## sapphire (aluminium oxide), vacancy–La complex (Va_O–La_Al), net spin 0 μB at charge 0 and 1 μB at charge -1
DD-r2SCAN results
(0/-) acceptor level above the valence band: 8.05 eV
(0/-) acceptor level below the conduction band: 2.10 eV